First-principles data

DFT-PBEsol gives randomly placed Ni atoms on Al sites in Ni3Al [Pm-3m] (12.0 per 100 lattice sites, or 48% of the Al sites, begun with parallel moments) a typical distance from Al to the nearest Al of 3.47 Å, a typical distance from Al to the nearest Ni of 2.46 Å and a typical distance from Ni to the nearest Ni of 2.44 Å.